DFT results

## CsVO2(SeO3) in P21
hybrid DFT (HSE06) results
calculated band gap: 4.50 eV

## SrFePu2N4 in Cmcm, orthorhombic
hybrid DFT (HSE06) results
calculated band gap: 0.44 eV

## InSn2Sb3 in I4/mmm, tetragonal
hybrid DFT (HSE06) results
calculated band gap: 0.00 eV

## Rb4AuI2Cl in P2/m, monoclinic
hybrid DFT (HSE06) results
calculated band gap: 3.96 eV

## ordered ZnGe0.5Si0.5N2 in I-42m, tetragonal
DFT (r2SCAN) results
calculated band gap: 2.22 eV

## C9H12BIO5 in P-1, triclinic
hybrid DFT (HSE06) results
calculated band gap: 4.34 eV

## Sc2Rh3Ir3 in Pmmm
DFT (r2SCAN) results
calculated band gap: 0.00 eV

## Tl2MoO2F4 in Ama2
hybrid DFT (HSE06) results
calculated band gap: 4.17 eV

## Ba2SbI in R-3m, rhombohedral
hybrid DFT (HSE06) results
calculated band gap: 1.53 eV

## monoclinic RbH2PO4 in P21/c
DFT (r2SCAN) results
calculated band gap: 5.99 eV

## K3YIn2O6 in C2/m, monoclinic
DFT (r2SCAN) results
calculated band gap: 3.21 eV

## TlPbMn2Cl8 in P-3, trigonal
hybrid DFT (HSE06) results
calculated band gap: 0.60 eV

## NiCO4 in P21, monoclinic
r2SCAN+U results
calculated band gap: 1.95 eV

## ordered BaZr0.75Ti0.25O3 in I4mm, tetragonal
GW (G0W0 from r2SCAN) results
calculated band gap: 4.53 eV

## Cs2K2OBr2 in I4/mmm, tetragonal
hybrid DFT (HSE06) results
calculated band gap: 2.51 eV

## Sc7Cu2Te2 in Imm2, orthorhombic
DFT (r2SCAN) results
calculated band gap: 0.00 eV